Relaxed structures from a DFT study of dicobalt hexacarbonyl tert-butylacetylene adsorbed on Si(111), with one CH3 on each top Si atom

They can include metastable forms and reference structures, such as a clean host or a free molecule. Learned potentials proposed many of the starting structures, and made any amorphous part.

A slab (C21Co2H46O6Si54), relaxed in r2SCAN+rVV10 with the first 27 atoms held:
129
Lattice="11.531 0 0 -5.7655 9.9862 0 0 0 35" pbc="T T F"
H 1.919 1.111 5
H 5.762 1.111 5
H 9.606 1.111 5
H -0.003 4.44 5
H 3.841 4.44 5
H 7.684 4.44 5
H -1.925 7.769 5
H 1.919 7.769 5
H 5.762 7.769 5
Si 1.922 1.11 6.495
Si 5.766 1.11 6.495
Si 9.609 1.11 6.495
Si 0 4.438 6.495
Si 3.844 4.438 6.495
Si 7.687 4.438 6.495
Si -1.922 7.767 6.495
Si 1.922 7.767 6.495
Si 5.766 7.767 6.495
Si 0 0 7.28
Si 3.844 0 7.28
Si 7.687 0 7.28
Si -1.922 3.329 7.28
Si 1.922 3.329 7.28
Si 5.766 3.329 7.28
Si -3.844 6.657 7.28
Si 0 6.657 7.28
Si 3.844 6.657 7.28
Si 0.001 0.002 9.629
Si 3.841 0 9.629
Si 7.687 0.001 9.629
Si -1.923 3.33 9.63
Si 1.92 3.33 9.626
Si 5.763 3.331 9.63
Si -3.845 6.658 9.631
Si -0.001 6.655 9.629
Si 3.845 6.658 9.63
Si 0.001 2.222 10.414
Si 3.841 2.22 10.411
Si 7.686 2.221 10.412
Si -1.923 5.548 10.42
Si 1.923 5.547 10.412
Si 5.766 5.549 10.421
Si -3.844 8.876 10.42
Si -0.001 8.875 10.41
Si 3.846 8.878 10.412
Si 0.003 2.222 12.763
Si 3.835 2.224 12.759
Si 7.686 2.221 12.761
Si -1.923 5.547 12.773
Si 1.921 5.542 12.761
Si 5.765 5.548 12.774
Si -3.846 8.877 12.773
Si -0.004 8.876 12.758
Si 3.846 8.877 12.76
Si 5.757 1.113 13.535
Si 9.612 1.112 13.545
Si 1.923 7.763 13.537
Si 1.921 1.11 13.563
Si 0 4.44 13.563
Si 3.843 4.438 13.564
Si 7.687 4.436 13.566
Si -1.922 7.767 13.561
Si 5.763 7.767 13.566
C 5.737 1.09 15.442
C 1.954 7.76 15.444
C 1.914 1.111 15.469
C 9.609 1.14 15.451
C 3.851 4.431 15.469
C 7.69 4.423 15.474
C 0.006 4.454 15.469
C -1.912 7.775 15.469
C 5.755 7.774 15.474
H 6.236 0.19 15.803
H 4.714 1.079 15.825
H 8.585 1.143 15.827
H 10.103 2.036 15.832
H 0.416 5.391 15.85
H 2.486 6.888 15.829
H 2.469 8.649 15.81
H 2.515 0.291 15.865
H 10.124 0.272 15.868
H 0.9 0.997 15.858
H 2.319 2.045 15.863
H 6.244 1.959 15.864
H 0.61 3.638 15.87
H 4.463 3.614 15.855
H 8.325 3.621 15.857
H -1.004 4.345 15.867
H 2.842 4.309 15.868
H 6.683 4.275 15.867
H 4.255 5.363 15.866
H 8.072 5.366 15.87
H -1.284 6.971 15.86
H 6.379 6.971 15.87
H -2.919 7.639 15.867
H 4.744 7.631 15.861
H 0.944 7.75 15.86
H -1.526 8.722 15.851
H 6.135 8.72 15.864
H 1.843 9.973 17.237
H 0.17 7.57 18.208
H -1.088 9.842 18.213
C 7.686 0.038 18.307
O 0.019 0.311 18.515
O 5.594 3.111 18.545
O -1.603 3.189 18.489
O 3.467 6.653 18.559
C 9.097 2.531 18.917
C 4.785 9.939 18.937
C 6.444 2.467 18.961
C 3.352 7.713 18.975
C 0.047 7.55 19.294
C -1.175 9.732 19.296
C 1.28 9.672 19.43
H -0.896 7.049 19.522
H -2.093 9.183 19.513
Co 7.783 1.51 19.557
Co 3.223 9.355 19.568
H 4.503 0.739 19.739
H 0.857 6.959 19.723
C 0.03 8.973 19.874
C 7.701 1.814 21.313
C 3.431 9.136 21.327
C -0.081 8.91 21.395
H -1.003 8.399 21.682
H 0.758 8.364 21.828
H -0.101 9.911 21.828
O 7.644 2 22.439
O 3.555 9.001 22.454
